Simulation summary

r2SCAN meta-GGA predicts that Hf3Zr2As2 in C2/m has an interband ε2 (0.5 eV) of 61, an interband ε2 (0.75 eV) of 46, an interband ε2 (1 eV) of 36, an interband ε2 (1.25 eV) of 29, an interband ε2 (1.5 eV) of 26 and an interband ε2 (2 eV) of 20.
r2SCAN meta-GGA predicts that Ce8Re13B12 (cerium rhenium boride) in R-3m, rhombohedral has an interband ε2 (0.5 eV) of 78, an interband ε2 (0.75 eV) of 50, an interband ε2 (1 eV) of 41, an interband ε2 (1.25 eV) of 38, an interband ε2 (1.5 eV) of 34 and an interband ε2 (2 eV) of 26.
r2SCAN+rVV10 gives La6SbSe5 in C2/m an interband ε2 (0.5 eV) of 19, an interband ε2 (0.75 eV) of 5.7, an interband ε2 (1 eV) of 2.9, an interband ε2 (1.25 eV) of 1.9, an interband ε2 (1.5 eV) of 2.0 and an interband ε2 (2 eV) of 2.2.
r2SCAN meta-GGA predicts that the Ca-Mg compound Ca3Mg11 in Immm, orthorhombic has an interband ε2 (0.5 eV) of 119, an interband ε2 (0.75 eV) of 75, an interband ε2 (1 eV) of 42, an interband ε2 (1.25 eV) of 25, an interband ε2 (1.5 eV) of 17 and an interband ε2 (2 eV) of 10.
r2SCAN meta-GGA gives Hf4TaC5 (hafnium tantalum carbide) in R-3m, rhombohedral an interband ε2 (3 eV) of 10 and an interband ε2 (5 eV) of 9.8.
r2SCAN meta-GGA gives the Ti-Mn-Fe compound Ti2MnFe3 in P63/mmc, hexagonal an interband ε2 (3 eV) of 17 and an interband ε2 (5 eV) of 7.7.
r2SCAN+rVV10 gives CuInZrTe2Se in Cmcm, orthorhombic an interband ε2 (0.5 eV) of 15, an interband ε2 (0.75 eV) of 16, an interband ε2 (1 eV) of 7.7, an interband ε2 (1.25 eV) of 5.9, an interband ε2 (1.5 eV) of 11 and an interband ε2 (2 eV) of 19.
r2SCAN meta-GGA predicts that Ba2In4GaGe3 in P-4m2 has an interband ε2 (0.5 eV) of 40, an interband ε2 (0.75 eV) of 29, an interband ε2 (1 eV) of 27, an interband ε2 (1.25 eV) of 23, an interband ε2 (1.5 eV) of 23 and an interband ε2 (2 eV) of 24.